TiNbH4 (P4/mmm) / DFT-LDA (remark: doubtful: it includes the strain energy of another functional's geometry) / energy relative to the composition-weighted average of TiH2 and NbH2 in their Fm-3m forms: -1.323 meV atom⁻¹